{"formula": "Ta2Ti4C3", "sg": "P3m1", "xc": "vdW-DF3-opt1", "remark": "doubtful: it includes the strain energy of another functional's geometry", "formation energy from the elements [eV atom⁻¹]": -0.66}
{"formula": "NiCdSrK2S4", "sg": "#8", "xc": "MACE-MPA-0 (machine-learned potential)", "formation energy from the elements [eV atom⁻¹]": -1.01}